formula	system	functional	remark	min. Ta-Ta bond distance [Å]	longest Ta–Ta bond length [Å]	d(Ta–O_ads) [Å]
bare Ta(110)	surface Ta atom (bonded to 10 Ta, and to O of the adsorbate; 0.1 Å above the adsorbate-free surface's top heavy atom; one of 3 alike) beside reacted N2O (split into N2 (on Ta) and O (on Ta)), coverage 0.81 per nm²	r2SCAN+rVV10	other products may be lower	2.78	3.50	2.06